r²SCAN+rVV10 gives a slab model of the monoclinic Hf0.5Zr0.5O2 (-111) surface (P21/c, free-standing, 6 cation layers) (Hf and Zr in alternate planes, with 2 H2O taken up on each face, doped with 2 Gd for Hf and 1 O vacancy per 44 Å² cell, dopants in the middle layers) (remark: not checked against measurements) a mean effective coordination number of Gd of 6.5, a mean bond length of Gd of 2.292 Å, a mean Bader charge of Gd of 2.11 e, a shortest distance from Gd to Gd of 3.59 Å, a shortest distance from Gd to O vacancy of 1.91 Å and a mean change in the bond vectors far from the dopants of 0.05 Å.